We ran r2SCAN+rVV10 on the band of the bend of OH bonded to Sn (the lower in wavenumber of 2 such; 2 modes per cell) at the reacting site before the step Sn-O-H* + HfCl4 → Sn-O-HfCl3* + HCl (earlier: SnCl4 binds at O-H and loses Cl as HCl, then H2O replaces the grafted group's Cl with OH, releasing HCl (three times)) on alpha-cristobalite SiO2 (101) surface carrying 4.9 × 10¹⁴ single silanols/cm² (1.6 nm² cell) (remark: such values missed their lab check in r2SCAN+rVV10) and found that its mean harmonic wavenumber weighted by IR intensity is 881 cm^-1.